DFT results

amorphous InGaZnO4 (cooled at 270 K/ps), O atom (bonded to 1 In and 3 Zn at 1.93 to 2.09 Å), defect-free, quenched sample 7 by r²SCAN with semicore states (remark: such values missed their lab check; a learned potential made the glass) → ¹⁷O quadrupolar coupling constant C_Q 2.77 MHz